Calculated properties

formula & space group & system & method & remark & principal ²⁹Si hyperfine value (smallest in size) [MHz] & principal ²⁹Si hyperfine value (middle in size) [MHz] & principal ²⁹Si hyperfine value (largest in size) [MHz] \\
\hline
3C-SiC & F-43m, no. 216 & silicon vacancy, 3C polytype, charge -1, spin 3/2, about Td symmetry, nucleus: Si with 4 C at 1.89 Å, 3.46 Å from the atom with the most spin, mean of 12 alike & DFT-HSE06 & the isotropic part lacks core polarization & 0.11 & 0.53 & 0.60 \\
β-Si3N4 & P63/m & Al on Si's site next to interstitial O, charge 0, spin 1/2, about C1 symmetry, nucleus: Si with 4 N at 1.73 to 1.74 Å, 3.29 Å from the atom with the most spin & DFT-HSE06 & the isotropic part lacks core polarization & 14.0 & 15.2 & 15.8 \\
diamond cubic Si & - & carbon in an interstitial position next to antimony at a substitutional site, charge 0, spin 1/2, about Cs symmetry, nucleus: Si with 4 Si at 2.33 to 2.36 Å, 3.71 Å from the atom with the most spin, mean of 2 alike & DFT-HSE06 & the isotropic part lacks core polarization & -19.8 & -20.7 & -29.3 \\
α-quartz SiO2 & - & substitutional phosphorus on the silicon site next to substitutional carbon on the silicon site, charge 0, spin 1/2, about C1 symmetry, nucleus: Si with 4 O at 1.61 to 1.63 Å, 2.7 Å from the atom with the most spin & DFT-HSE06 & this charge is never the stable one; the isotropic part lacks core polarization & -2.83 & -3.22 & -7.30 \\